Simulation summary

| crystal | space group | method | result |
|---|---|---|---|
| Rb3KOs2O8 | P-3m1 | DFT (r2SCAN) | volume 20 Å³/atom |
| ZrNbC2 | R-3m | DFT (r2SCAN) | interband ε<sub>2</sub> at 0.5 eV 57; interband ε<sub>2</sub> at 0.75 eV 18; interband ε<sub>2</sub> at 1 eV 10; interband ε<sub>2</sub> at 1.25 eV 8.4; interband ε<sub>2</sub> at 1.5 eV 6.8; interband ε<sub>2</sub> at 2 eV 5.9 |
| PuFeC<sub>2</sub> | P4/nmm, no. 129 | DFT (r2SCAN) | worst-axis resistivity scaling figure of merit ρ<sub>0</sub> × λ 52.5 ×10⁻¹⁶ Ω m² |
| CaAgAs | P63mc | DFT (r2SCAN) | average partial charge on calcium by Bader partitioning 1.45 e; average partial charge on silver by Bader partitioning -0.27 e; average partial charge on arsenic by Bader partitioning -1.18 e |
| Sc6C2O3N | C2/m | DFT (r2SCAN) | second-order elastic constant C<sub>46</sub> -9.6 GPa |
| HfZr<sub>2</sub>Pd<sub>4</sub>As<sub>4</sub> | Pm, no. 6 | DFT (r2SCAN) | DOS at the Fermi level 0.098 per eV per atom |
| Ca3Cu4Al4 | I-43m | DFT (r2SCAN) | ω<sub>p</sub> 2.97 eV; Fermi-surface rms average of v<sub>F</sub> 3.16 ×10⁵ m/s; electrical resistivity times electron MFP 19.0 ×10⁻¹⁶ Ω m² |
| C<sub>6</sub>H<sub>5</sub>IO | P2<sub>1</sub>2<sub>1</sub>2<sub>1</sub>, no. 19 | r²SCAN+rVV10 | energy separation between the two highest valence bands 0.00 eV |
| PbCuOsO<sub>5</sub> | C2/c, no. 15 | r²SCAN+U | ω<sub>p</sub> 0.49 eV; Fermi-surface rms average of v<sub>F</sub> 1.63 ×10⁵ m/s; electrical resistivity times electron MFP 358 ×10⁻¹⁶ Ω m²; lowest plasma frequency ω<sub>p</sub> 0.28 eV; maximum Drude plasma frequency 0.59 eV; ρ<sub>0λ</sub> along the best axis 251 ×10⁻¹⁶ Ω m² |
| Sr<sub>2</sub>Pd<sub>3</sub>Zn<sub>2</sub> | C2/m, no. 12 | DFT (r2SCAN) | interband ε<sub>2</sub> at 0.5 eV 79; interband ε<sub>2</sub> at 0.75 eV 39; interband ε<sub>2</sub> at 1 eV 20; interband ε<sub>2</sub> at 1.25 eV 12; interband ε<sub>2</sub> at 1.5 eV 9.2; interband ε<sub>2</sub> at 2 eV 8.9 |
| BaSr<sub>2</sub>Y<sub>2</sub>Cu<sub>2</sub>PtO<sub>10</sub> | Cm, no. 8 | DFT (r2SCAN) | electron effective mass along b 4.8 m_0; electron mass parallel to the a-axis 21 m_0 |
| Rb2CoTe2 | Ibam | r²SCAN+rVV10 | volume 37 Å³/atom |
| Pt3Ge | C2/m | DFT (r2SCAN) | N(E<sub>F</sub>) with SOC 0.13 per eV per atom |
| LaMg<sub>11</sub>Ag | C2/m, no. 12 | DFT (r2SCAN) | hyperbolic bandwidth 0.00 eV; mean ε2 over 800–2500 nm (interband only, no Drude term) 58 |
| V4Ru3Ir | Pmmm | DFT (r2SCAN) | net spin moment 0.5 μ_B/atom |
| Ba<sub>7</sub>Ti<sub>2</sub>Nb<sub>4</sub>O<sub>21</sub> | R-3m, no. 166 | r²SCAN + SOC | valence-band spin splitting Δ<sub>v</sub> 0.00 meV; spin-splitting coefficient α<sub>VB</sub> 0.00 eV Å; conduction-band spin-orbit splitting Δ<sub>SO</sub> 0.075 eV; spin splitting Δ<sub>CB</sub> 0.00 meV; spin-splitting parameter α of the conduction band 0.00 eV Å |